First-principles data

At the r²SCAN level, anatase-type SnO2 shows a calculated largest E_g near the Fermi energy of 1.834 eV and a calculated E_gap (HOMO-LUMO) of 1.834 eV. Experiment gives SnO2 (rutile, P42/mnm) a band gap of 3.7 eV (0 K). At the PBE level, N substituting for O (N_O) (site 2 of 2) in SrTiO3 [P4/mmm, tetragonal] (5.56% N-doped, under +1% (001) epitaxial strain) shows a total magnetization of the cell of 1 μB and a maximum site-projected spin moment of 0.433 μB. At the r²SCAN+rVV10 level, ordered Ta0.5Nb1.5O5 [Pm, monoclinic] (remark: doubtful: it includes the strain energy of another functional's geometry) shows a Ta2O5–Nb2O5 mixing energy (Pbam endmembers as reference) of 0.790 meV/atom. According to PBEsol, a neutral Al-on-Se antisite in TlAlSSe [R3m] (28-atom cell, from the pure elements) has a defect formation energy of 3.05 eV. According to PBEsol, rhombohedral perovskite LaCoO3(11-20) surface (8.1 Å thick) (remark: doubtful) has an electronic density of states near the Fermi level (within about 0.2 eV) of 0.691 states/eV per atom. At the HSE06 level, a sheet of BiSbSeTe2 [R3m] (1 layer) shows a calculated band-gap energy of 1.16 eV. At the PBE level, SnSi3C4 [P-43m] shows a ΔE_f of 0.08 eV/atom. At the PBE level, the (010) surface of GeSnO4 [Cmmm] (13.3 Å film) shows an ionization energy of 7.43 eV. At the PBE level, CsCrF4 [P-62m, hexagonal] shows a calculated band-gap energy of 0.82 eV. At the PET-OMat-S (machine-learned potential) level, InAl2P2As [Imm2, orthorhombic] shows a Debye temperature from elastic constants of 376.2 K. At the r²SCAN level, orthorhombic PtSi(010) surface (3.6 Å thick) shows a work function φ of 5.16 eV. Experiment gives PtSi (Pnma) a work function of 4.97 eV. According to MS2, GaAs(110) surface (16.3 Å thick) has an EA of 4.09 eV. When it is measured, the electron affinity is 4 eV ((110) face, disordered oxygen-covered surface, in UHV).